First-principles data

At the r²SCAN level, In substituting for Al in LaPd2Al3 (P6/mmm) (5.56% In) shows a density of states within about 0.4 eV of the Fermi level of 0.455 states/eV per atom.

According to r²SCAN, Al substituting for Ga (4-fold site) in BaAu2Ga2 (P4/nmm) (1 in 16) has a substitution energy of 0.0 eV.

At the GGA-PBEsol level, the (010) surface of La6NO5 (C2/m) (16.3 Å film) shows a surface energy of 1.3 J/m².

At the HSE06 level, the neutral phosphorus vacancy (V_P) (site 2 of 2) in KP₂BiS₆ (P2₁) (40-atom cell, μi = μi(pure element)) shows a formation energy of 2.5 eV.